PBE0 predicts that tetragonal Ruddlesden-Popper Hf2Sr3O7 has a theoretical band gap of 6.0 eV. DFT (r2SCAN) gives EuAgSeF (P4/nmm) a formation energy of -2.2 eV per atom. Experiment gives WO2Cl2 (phase not stated) a formation enthalpy of -780 kJ/mol (298 K). DFT-PBE predicts that WO2Cl2 (tungstyl chloride) (Fmm2) has a formation energy of -1.6 eV per atom. r2SCAN+U+rVV10 gives CrO(OH) (chromium(III) oxyhydroxide) (Pmn21) a magnetic moment of 0.0 μB per atom.